compound & system & theory & remark & magnetic moment of the Co solute [μB] \\
\hline
Co substituting for Ni at the Σ5 (210)[001] symmetric tilt grain boundary in CsCl-type NiAl & 2.73 solute atoms per nm² & DFT (LDA) & the solute's site lies off the boundary plane; the functionals differ on the solute's moment & 0.00 \\